Computed values

Compound, System, Functional, Remark, Result
amorphous In-Ga-Zn oxide (In:Ga:Zn = 1:4:1), "O atom (bonded to 2 Ga and 2 Zn; 2.46 Å from the defect) at an O vacancy holding two H (charge 0; as two H on metals; the missing O was bonded to 3 Ga and 1 Zn; nearest metals Ga at 1.7 Å, Ga at 2.0 Å, Ga at 2.4 Å, Zn at 2.7 Å and Ga at 3.5 Å)", HSE06 on r2SCAN geometries, such values missed their lab check; a learned potential made the glass, ¹⁷O NMR quadrupolar coupling parameter C_Q -3.18 MHz
InGaZnO4 in a low-density amorphous state at 4.75 g/cm³, "O atom (bonded to 2 In and 2 Zn; 2.70 Å from the defect) at an O vacancy holding two H (charge 0; as two H on metals; the missing O was bonded to 1 In and 3 Zn; nearest metals Zn at 1.8 Å, In at 1.9 Å, Zn at 2.0 Å, Zn at 3.2 Å and Zn at 3.2 Å)", HSE06 on r2SCAN geometries, such values missed their lab check; a learned potential made the glass; includes a lasting rearrangement of the glass, ¹⁷O NMR quadrupolar coupling parameter C_Q 2.80 MHz
amorphous Ga-Zn oxide (Ga:Zn = 1:1), "O atom (neighbours Ga at 1.86 Å (which has 5 O), Ga at 1.88 Å (5 O), Zn at 1.94 Å (4 O), Zn at 2.45 Å (4 O); 2.51 Å from the defect) at interstitial H (charge -1; as H on metal; nearest metals Zn at 1.7 Å, Ga at 1.8 Å, Zn at 3.1 Å, Zn at 3.2 Å and Ga at 3.2 Å)", DFT-r2SCAN, "such values missed their lab check; a learned potential made the glass; usually not the lowest form at this charge; the sign means little, as η is near 1", ¹⁷O NMR quadrupolar coupling parameter C_Q -3.17 MHz; electric field gradient asymmetry parameter 0.97
amorphous indium gallium oxide with an atomic In:Ga ratio of 2:1, "O atom (bonded to 2 In and 1 Ga at 1.95 to 2.13 Å), defect-free, quenched sample 6", r2SCAN with semicore states, such values missed their lab check; a learned potential made the glass, ¹⁷O NMR quadrupolar coupling parameter C_Q 5.89 MHz
amorphous indium gallium oxide with an atomic In:Ga ratio of 1:1, "O atom (bonded to 3 In and 1 Ga; 3.51 Å from the defect) at an O vacancy holding two H (charge +2; as one H on metal and a hydroxyl; the missing O was bonded to 3 Ga; nearest metals Ga at 1.9 Å, Ga at 2.0 Å, Ga at 2.4 Å, In at 3.3 Å and Ga at 3.3 Å)", HSE06 on r2SCAN geometries, "such values missed their lab check; a learned potential made the glass; the sign means little, as η is near 1", ¹⁷O NMR quadrupolar coupling parameter C_Q 1.44 MHz
amorphous indium gallium oxide with an atomic In:Ga ratio of 1:2, "O atom (bonded to 2 In and 1 Ga; to 3 In and 1 Ga without the defect; 3.96 Å from the defect) at an O vacancy holding one H (charge -1; as H on metal; the missing O was bonded to 1 In and 2 Ga; nearest metals Ga at 1.5 Å, In at 1.6 Å, Ga at 2.3 Å, Ga at 3.3 Å and In at 3.4 Å)", LAK on r2SCAN geometries, "such values missed their lab check; a learned potential made the glass; metals trap two of the electrons, and in HSE06 such forms are almost never as stable as charge +1; the sign means little, as η is near 1", ¹⁷O NMR quadrupolar coupling parameter C_Q 3.21 MHz
"In-Ga-Zn oxide (amorphous, 5:1:6 metal atomic ratio)", "O atom (bonded to 1 In and 3 Zn; to 1 In and 2 Zn without the defect; 2.78 Å from the defect) at interstitial H (charge -1; as H on metal; nearest metals Zn at 1.7 Å, Zn at 1.8 Å, Zn at 2.9 Å, Zn at 2.9 Å and In at 3.1 Å)", HSE06 on r2SCAN geometries, such values missed their lab check; a learned potential made the glass; usually not the lowest form at this charge, ¹⁷O NMR quadrupolar coupling parameter C_Q -3.51 MHz
"In-Ga-Zn oxide (amorphous, 10:1:1 metal atomic ratio)", "O atom (neighbours In at 2.05 Å (which has 5 O), In at 2.15 Å (6 O), In at 2.22 Å (6 O); 2.71 Å from the defect) at interstitial H (charge -1; as H on metal; nearest metals In at 1.8 Å, Zn at 2.2 Å, In at 2.8 Å, In at 3.2 Å and In at 3.2 Å)", LAK on r2SCAN geometries, such values missed their lab check; a learned potential made the glass; usually not the lowest form at this charge; includes a lasting rearrangement of the glass, ¹⁷O NMR quadrupolar coupling parameter C_Q 4.88 MHz; electric field gradient asymmetry parameter 0.82
amorphous gallium zinc oxide with an atomic Ga:Zn ratio of 2:1, "O atom (bonded to 3 Ga; to 3 Ga and 1 Zn without the defect; 3.05 Å from the defect) at an O vacancy holding one H (charge -1; as H on metal; the missing O was bonded to 2 Ga and 1 Zn; nearest metals Ga at 1.7 Å, Zn at 2.0 Å, Ga at 2.5 Å, Zn at 3.0 Å and Ga at 3.1 Å)", LAK on r2SCAN geometries, such values missed their lab check; a learned potential made the glass; metals trap two of the electrons, ¹⁷O NMR quadrupolar coupling parameter C_Q 4.36 MHz
amorphous gallium zinc oxide with an atomic Ga:Zn ratio of 5:1, "O atom (bonded to 3 Ga; 3.18 Å from the defect) at interstitial H (charge -1; as a hydroxyl; nearest metals Ga at 2.4 Å, Ga at 2.5 Å, Ga at 2.8 Å, Ga at 3.0 Å and Ga at 3.2 Å)", DFT-r2SCAN, such values missed their lab check; a learned potential made the glass; metals trap two of the electrons; includes a lasting rearrangement of the glass, ¹⁷O NMR quadrupolar coupling parameter C_Q 5.49 MHz; electric field gradient asymmetry parameter 0.44
"In-Ga-Zn oxide (amorphous, 2:1:2 metal atomic ratio)", "O atom (bonded to 1 In and 3 Zn at 1.97 to 2.14 Å), defect-free, quenched sample 6", LAK on r2SCAN geometries, "such values missed their lab check; a learned potential made the glass; the sign means little, as η is near 1", ¹⁷O NMR quadrupolar coupling parameter C_Q -1.57 MHz
amorphous In-Ga oxide (In:Ga = 1:5), "O atom (bonded to 1 In and 2 Ga; 1.76 Å from the defect) at interstitial H (charge +1; as a hydroxyl; nearest metals Ga at 2.5 Å, In at 2.6 Å, Ga at 2.6 Å, Ga at 2.7 Å and In at 2.8 Å)", DFT-r2SCAN, such values missed their lab check; a learned potential made the glass, ¹⁷O NMR quadrupolar coupling parameter C_Q 4.88 MHz; electric field gradient asymmetry parameter 0.31
amorphous indium zinc oxide with an atomic In:Zn ratio of 2:1, "O atom (bonded to 4 In; 2.44 Å from the defect) at an O vacancy holding one H (charge +1; as H on metal; the missing O was bonded to 3 In and 1 Zn; nearest metals In at 2.1 Å, Zn at 2.4 Å, In at 2.6 Å, In at 2.7 Å and In at 3.0 Å)", HSE06 on r2SCAN geometries, such values missed their lab check; a learned potential made the glass; includes a lasting rearrangement of the glass, ¹⁷O NMR quadrupolar coupling parameter C_Q -1.21 MHz
amorphous In-Ga-Zn oxide (In:Ga:Zn = 2:3:1), "O atom (bonded to 1 Ga and 3 Zn; 3.01 Å from the defect) at interstitial H (charge -1; as H on metal; nearest metals In at 1.7 Å, Zn at 2.7 Å, Zn at 2.9 Å, Ga at 3.3 Å and Ga at 3.8 Å)", DFT-r2SCAN, such values missed their lab check; a learned potential made the glass; usually not the lowest form at this charge; includes a lasting rearrangement of the glass, ¹⁷O NMR quadrupolar coupling parameter C_Q 3.13 MHz; electric field gradient asymmetry parameter 0.49
"In-Ga-Zn oxide (amorphous, 3:2:1 metal atomic ratio)", "O atom (bonded to 2 In and 1 Zn at 1.93 to 2.14 Å), defect-free, quenched sample 8", LAK on r2SCAN geometries, such values missed their lab check; a learned potential made the glass, ¹⁷O NMR quadrupolar coupling parameter C_Q 3.67 MHz
amorphous In-Zn oxide (In:Zn = 1:2), "O atom (bonded to 1 In and 3 Zn at 1.96 to 2.11 Å), defect-free, quenched sample 4", r2SCAN with semicore states, such values missed their lab check; a learned potential made the glass, ¹⁷O NMR quadrupolar coupling parameter C_Q 2.10 MHz